With r²SCAN+D3(BJ), we obtain for orthorhombic RbH2I [Pmmn] a density ρ of 3.267 g/cm³, an average nearest-neighbor distance of 1.916 Å, a unit-cell parameter a of 5.095 Å, a cell parameter along the b axis of 5.413 Å and an average nearest-neighbor distance at the 2-coordinate Rb site of 3.121 Å.

With r2SCAN, we obtain for orthorhombic RbMgAuTe2 [Cmme] a V/N of 35 Å³/atom.